## In3P2As(11-20) surface (P3m1, trigonal), 6.3 Å film
PBE results
remark: doubtful: it includes the strain energy of another functional's geometry
surface energy γ: 0.6 J m-2

## Mg3ZnO4 (Cmmm, orthorhombic), neutral Zn monovacancy (V_Zn), 32-atom cell
PBE results
net magnetic moment of the simulation cell (spin only): 1.998 μB
maximum spin magnetic moment on a single atom: 0.219 μB

## In2PAs (P-4m2, tetragonal), neutral P antisite on the In site (P_In), 32-atom cell, from the pure elements
PBE results
formation enthalpy: 2.0 eV

## ZrTe2 (P-3m1, trigonal), two-dimensional structure, 3 layers
PBE+D3(BJ) results
energy of cleavage: 0.6 J m-2

## cinnabar-type HgSe(10-10) surface, 13.5 Å film
r2SCAN+rVV10 results
remark: doubtful: it includes the strain energy of another functional's geometry
surface energy γ: 0.5 J m-2

## PbZr2SnO8 (Cmm2, orthorhombic)
PBE results
calculated bandgap energy: 1.3 eV

## LiSc2Pt (Fm-3m)
r²SCAN results
length of lattice vector a: 6.587 angstrom

## VW2NbS8 (Pmm2), As substituting for S (next to 2 Nb and 1 W), 12.5% As
PBE+D3(BJ) results
remark: doubtful
maximum spin magnetic moment on a single atom: 0.001 μB

## W2GeSi3 (Cm, monoclinic), substitutional Ga impurity at the Ge site (Ga_Ge), 16.7% Ga
r²SCAN results
length of lattice vector a: 8.547 angstrom
cell length b: 3.238 angstrom
c-axis lattice parameter: 6.478 angstrom
average nearest-neighbor distance at the 10-coordinate dopant site: 2.658 angstrom
relative change in mean atomic volume: -0.007 %

## Mg5CdO6 (C2/m), neutral O vacancy (next to 2 Cd and 4 Mg), 24-atom cell
PBEsol results
average outward displacement of the defect's nearest neighbors: -0.026 angstrom
largest displacement of a host atom: 0.288 angstrom

## W2Mo (I4/mmm), (001) surface, 14.2 Å film
PBEsol results
surface energy γ: 4.4 J m-2

## Co2NiRuSi8 (Pmm2, orthorhombic)
LDA results
remark: doubtful: it includes the strain energy of another functional's geometry
ΔE_mix vs. Pmmn CoNiSi4 and Pmmn CoRuSi4: 14.44 meV/atom

## CoPt2NiSi4 (Pm), Au substituting for Ni, 1 in 4
PBE results
electronic DOS in a window of about ±0.4 eV centered on the Fermi energy: 0.310 states/eV per atom

## Ca3AsPO8 (R3m)
PBEsol results
remark: doubtful: the cell and its end members may not have kept one structure
ΔE_mix vs. R-3m Ca3P2O8 and R-3m Ca3As2O8: 11.06 meV/atom

## Sn3Ge3N8 (R3, rhombohedral), neutral Ge antisite on the Sn site (Ge_Sn), 28-atom cell
PBE results
calculated width of the largest electronic gap close to E_F: 0.351 eV
calculated energy gap between occupied and unoccupied states: 0.351 eV

## RbLuSe2 (R-3m, rhombohedral), substitutional As impurity at the Se site (As_Se), 1 in 14
PBE+D3(BJ) results
remark: doubtful: the moment doesn't fit the electron count, so bands are partly filled on this k-mesh
calculated width of the largest electronic gap close to E_F: 1.679 eV
calculated energy gap between occupied and unoccupied states: 0.000 eV

## WTi3O8 (Cmmm), V substituting for Ti (site 1 of 2), 1 in 6
r²SCAN results
electronic DOS in a window of about ±0.4 eV centered on the Fermi energy: 0.344 states/eV per atom
electron spin polarization in an energy window around E_F: 57.53 %
net magnetic moment of the simulation cell (spin only): 4.773 μB
maximum spin magnetic moment on a single atom: 1.592 μB

## Hf2TaNbC4 (P4/mmm, tetragonal)
PET-MAD-S 1.6 (machine-learned potential) results
average volume per atom: 12 Å³/atom

## LaCu2Ge2 (I4/mmm, tetragonal), substitutional Ru impurity at the Cu site (Ru_Cu), 1 in 10
r²SCAN results
length of lattice vector a: 4.234 angstrom
c-axis lattice parameter: 10.15 angstrom
average nearest-neighbor distance at the 4-coordinate dopant site: 2.447 angstrom
relative change in mean atomic volume: 0.602 %

## Ta6InPb (Pm-3)
PBE results
remark: doubtful
electronic DOS in a window of about ±0.4 eV centered on the Fermi energy: 1.094 states/eV per atom

## 1T-NiTe2(10-10) surface (P-3m1, trigonal), 10.0 Å film
PBEsol results
mean nearest-neighbor separation: 2.504 angstrom
slab thickness between the outermost nuclei: 8.631 angstrom
shortest interatomic distance d_min: 2.500 angstrom

## GaSc5N6 (P-3m1, trigonal), substitutional C impurity at the N site (C_N) (site 3 of 3), 16.7% C
PBE results
remark: doubtful
net magnetic moment of the simulation cell (spin only): 0.316 μB
maximum spin magnetic moment on a single atom: 0.082 μB

## Au2O3 (Fdd2, orthorhombic), substitutional Cl impurity at the O site (Cl_O) (2-fold site), 1 in 18
TPSS results
remark: doubtful: it includes the strain energy of another functional's geometry
substitution energy E_sub: 1.1 eV

## PdCdO3(010) surface (Cc, monoclinic), 14.2 Å film
PBE results
vacuum work function: 6.1 eV

## HfZrO4 (I41/a, tetragonal), substitutional Cu impurity at the Zr site (Cu_Zr), 1 in 4
r²SCAN results
net magnetic moment of the simulation cell (spin only): 1 μB
maximum spin magnetic moment on a single atom: 0.373 μB

## InGaAlAs3 (P3m1, trigonal)
PBEsol results
remark: doubtful: the gap is so narrow that the bands may be crossed or inverted
calculated bandgap energy: 0.1 eV

## NaLiNb2Br12 (Pc, monoclinic), two-dimensional structure, 1 layer
HSE06@PBE results
calculated bandgap energy: 2.9 eV

## Ga3AsP2 (Cmc21, orthorhombic)
vdW-DF-cx results
calculated bandgap energy: 1.2 eV

## Bi-I(0001) surface, 15.5 Å film
PBEsol results
remark: doubtful
electronic DOS in a window of about ±0.2 eV centered on the Fermi energy: 0.136 states/eV per atom

## MgZnO2 (P4/mmm, tetragonal)
PBE results
average volume per atom: 10 Å³/atom

## Ta3NbSi4C8 (I-4m2)
WC results
electronic DOS in a window of about ±0.4 eV centered on the Fermi energy: 0.509 states/eV per atom

## Heusler Ni2MnSn(110) surface, 8.6 Å film
WC results
electronic DOS in a window of about ±0.2 eV centered on the Fermi energy: 0.644 states/eV per atom
electron spin polarization in an energy window around E_F: -30.65 %
maximum spin magnetic moment on a single atom: 4.113 μB